Computed values

formula  space group  functional  calculated minimum direct energy gap [eV]
Mg₃Mo₂O₉  P2₁/m, monoclinic  hybrid DFT (HSE06)  5.43